Simulation summary

crystal	space group	system	theory	result
Ti4V3MoN4	Pmm2	-3% biaxial strain in the (010) plane	PBEsol	longest N bond length in the first coordination shell 2.127 Å; out-of-plane strain ε_⊥ for the (010) orientation 1.534 %
TaNb2N3	P21/m	-2% uniaxial strain along [001]	r2SCAN	longest N bond length in the first coordination shell 2.310 Å; average lateral strain 1.026 %
orthorhombic BN (boron nitride)	Fmm2	uniaxially strained by -2% along [010]	rev-vdW-DF2	longest N bond length in the first coordination shell 1.450 Å; average lateral strain -0.003 %
orthorhombic TaNb2CN2	Imm2	-	PBE	longest N bond length in the first coordination shell 2.330 Å